DFT results

* bixbyite indium(III) oxide [Ia-3], substitutional Ru impurity at the In site, S6 In site, charge state +2, 3 unpaired e⁻: r2SCAN meta-GGA displacement of Ru from the lattice site 0.00 Å